Computed values

Q: What does TASK give for an O vacancy near the interface of amorphous ZrO2 on amorphous Al2O3 (2.0 Å into the amorphous Al2O3 from interface 2, at a site bonded to 3 Al + 1 Zr) (remark: one site in one model; shallow levels aren't counted; includes a wider rearrangement of the stack; a lower structure may be missing)?
A: The stable charge state q at EF = EV (amorphous ZrO2) is 2 e and the equilibrium defect charge in the n-type limit, EF = EC of amorphous ZrO2 is 0.00 e.